Simulation summary

HISS predicts that a Ga DB (As_2O back-bonded) near Al2O3/In0.5Ga0.5As(001) with cation termination (0.5 Å into the In0.5Ga0.5As from interface 2, the lower cation-terminated (001) face of In0.5Ga0.5As against Al2O3, total charge 0, reaction: among the atoms of Ga-H + H′2, a step that breaks In-H and H-H and forms Ga-H, In-O and H-H) (remark: one path at one site in one model; the reactants have a lower arrangement; not checked against measurements) has an initial state (IS) energy with the noninteracting neutral passivated defect and H2 gas molecule as the reference of 0.85 eV.